Compound  Case  Functional  Remark  Result
the reaction SiHCl* → SiH* + Cl* on Rh(100)  -  optB88-vdW//rev-vdW-DF2  the same calculation in rev-vdW-DF2 missed its lab check; the saddle is mainly another motion than the bond's breaking  activation barrier from the adsorbed reactant 0.03 eV
the reaction Si3H8* → SiH3SiH2* + SiH3* on Ni-terminated δ-Ni2Si(100) (axes b < a < c) precovered with 13.4 Si per nm²  1.05 nm² cell  RPBE//rev-vdW-DF2  the surface itself rearranges; the reactant is unbound in this method, so this means little  activation barrier from the adsorbed reactant 0.84 eV
Mo((CH$_3$)$_3$CN)2Cl$_2$* → Mo((CH$_3$)$_3$CN)Cl$_2$* + (CH$_3$)$_3$CN* on Mo(110) with 11.4 O nm⁻² preadsorbed  1.75 nm² surface supercell  RPBE//rev-vdW-DF2  the layer rearranges into a higher form than its reference, and a lower one may exist; it may split as it lands; the layer has a lower arrangement that the search missed; the reactant is unbound in this method, so this means little  activation barrier from the adsorbed reactant 0.80 eV
loss of one H atom from adsorbed HCHO to the Ru(0001) surface, leaving HCO* and H*, at a CO precoverage of 9.8 per nm²  1.02 nm² surface supercell  RPBE//rev-vdW-DF2  -  activation barrier from the adsorbed reactant 0.57 eV; reverse activation barrier from the separately adsorbed products 0.72 eV; energy of the transition state less that on the clean surface, both relative to the gas 0.92 eV
the reaction HfCpCl* → HfCl* + (Cp)* on Si-terminated HfSi(210) (axes b < c < a)  -  r2SCAN+rVV10//rev-vdW-DF2  the same calculation in rev-vdW-DF2 missed its lab check; a much lower path may exist  activation barrier from the adsorbed reactant 2.33 eV
reaction Ir(CH2CHCHCH2)(Cp)* → Ir(CH2CHCCH2)(Cp)* + H* on Ir(111) precovered with 5.6 NH per nm²  1.61 nm² surface supercell  optB88-vdW//rev-vdW-DF2  the same calculation in rev-vdW-DF2 missed its lab check on clean surfaces' barriers; the layer rearranges into a lower form than its reference; the layer has a lower arrangement that the search missed; counts from the reactant's rearranged layer; the top may be too high, as its layer is in a higher form than the reactant's; the search may have missed a lower arrangement of the layer  activation barrier from the adsorbed reactant 1.22 eV
the reaction AlH2(Me-amd)* → AlH2* + Me-amd* on Al/Cu-terminated η2-CuAl(001) (axes b < c < a)  Me-amd: N,N'-dimethylacetamidinate  r2SCAN+rVV10//rev-vdW-DF2  the same calculation in rev-vdW-DF2 missed its lab check  activation barrier from the adsorbed reactant 0.40 eV; energy of the transition state relative to the gas-phase reactant -2.15 eV
the reaction AlH(CH3)F* → AlH(CH3)* + F* on Al/Ru-terminated RuAl(110)  -  optB88-vdW//rev-vdW-DF2  the same calculation in rev-vdW-DF2 missed its lab check; the top lies below the separated reactants or products  activation barrier from the adsorbed reactant 0.45 eV; energy of the transition state relative to the gas-phase reactant -2.27 eV